Simulation summary

Crystal	System	Theory	Remark	Zn 1s XPS binding energy shift (initial-state approximation) referenced to the mean of all Zn sites in the defect-free film [eV]	Initial-state zinc 1s core-electron binding energy minus that of the same atom without the defect [eV]
amorphous InGaZnO4 (cooled at 3 K/ps)	Zn atom (bonded to 5 O; 2.66 Å from the defect) at interstitial H (charge +1; as a hydroxyl; nearest metals Zn at 2.3 Å, Ga at 2.4 Å, Zn at 2.4 Å, In at 2.6 Å and Zn at 2.7 Å)	r2SCAN	not checked against measurements; a learned potential made the glass; without the cell's charged background, about 0.2 eV higher per unit of positive charge; with the core hole its sign may differ	-0.41	0.05